Computed values

silicon (Si), substitutional Ni atom, charge +1, spin 1/2, about C3v symmetry, nucleus: Si with 4 Si at 2.36 Å, 7.64 Å from the atom with the most spin, mean of 3 alike by DFT-HSE06 (remark: sensitive to the k-mesh; the isotropic part lacks core polarization) => isotropic ²⁹Si hyperfine coupling a -3.98 MHz, axial ²⁹Si hyperfine coupling b (A∥ = a + 2b) -1.32 MHz